Simulation summary

[rev-vdW-DF2 on r2SCAN+rVV10 geometries] one Sb atom on free-standing pristine monolayer 1T-SnS2 (remark: the same calculation in r2SCAN+rVV10 missed its lab check; may not be converged): binding energy (at its deepest site, against the free atom, positive if bound) = 1.44 eV, energy relative to the free atom (at the transition state for passing through) = 1.47 eV
[RPBE on r2SCAN+rVV10 geometries] Cu adatom on free-standing 1H-WSe2 monolayer with a WSe_6 vacancy, one W removed with all six nearest Se (remark: the same calculation in r2SCAN+rVV10 missed its lab check; the empty opening is metastable): binding energy (at its deepest site, against the free atom, positive if bound) = 3.73 eV, energy relative to an adatom on the pristine sheet (at its deepest site) = -3.28 eV